compound, symmetry, theory, reflectivity at 450 nm [%], reflectivity at 550 nm [%], reflectivity at 633 nm [%], reflectivity at 650 nm [%]
HgCd5O6, C2/m, r²SCAN, 23, 23, 23, 23
K3CeSn2Se6, C2/m, r²SCAN+rVV10, 29, 23, 25, 24
TaV5Mo6, Immm, r²SCAN, 56, 60, 59, 59
Sr2ZnAl, R3m, r²SCAN+rVV10, 50, 60, 66, 66
Zr2ZnAs, P2_1/m, r²SCAN, 44, 45, 47, 47
Sc2Rh3Si5, C2/c, r²SCAN, 44, 46, 47, 47
ScPd2AgAl2, P-3m1, r²SCAN, 40, 50, 62, 65
ScNiRuSn, F-43m, r²SCAN, 50, 46, 47, 47
Ta4RhC2, Cmcm, r²SCAN, 47, 53, 57, 57
SrAu3Ga3, Pmmn, r²SCAN, 56, 59, 68, 69
Sc2AlB2, Cmmm, r²SCAN, 46, 45, 44, 44
CuAgGa, C2/m, r²SCAN, 64, 67, 72, 73
C15 NdPt2, -, r²SCAN, 58, 63, 60, 59
LaRh6Ge3Sb, P-6m2, r²SCAN, 49, 50, 52, 53
NiPd2Te4, C2/m, r²SCAN, 59, 67, 69, 70
Ta4C3N, Pm-3m, r²SCAN, 49, 79, 85, 85
Rh5GeB2, Immm, r²SCAN, 55, 60, 62, 63
Hf2RuSi2, C2/m, r²SCAN, 47, 49, 49, 48
Mg4Ir2InSn, P-6m2, r²SCAN, 40, 51, 57, 56
Tb4SiBr6, Pbam, r²SCAN+rVV10, 25, 32, 25, 24
LaMgPd2Ga, I-4m2, r²SCAN, 41, 57, 64, 65
La2Ni4Ge3Si, P-4m2, r²SCAN, 39, 47, 44, 46
SrIrPdGaSn, P4/nmm, r²SCAN, 47, 57, 58, 57
Ni9GaAs2, P4/mmm, r²SCAN, 55, 67, 72, 72
MgIn2Al, I-4m2, r²SCAN, 90, 90, 90, 90
ZrNbSe4, P2/m, r²SCAN+rVV10, 24, 34, 39, 41
La2Cu3AgSn4, P-4m2, r²SCAN, 50, 53, 54, 55
HfTiInC, P-6m2, r²SCAN, 46, 50, 49, 49
VCrMn2, P4/mmm, r²SCAN, 43, 48, 47, 46
Ba2MgIn3, Cm, r²SCAN, 56, 56, 56, 56
Sr2Pd6ZnSi, C2/m, r²SCAN, 53, 51, 52, 51
Ba2Pd4ZnAs3, P-4m2, r²SCAN, 31, 44, 61, 60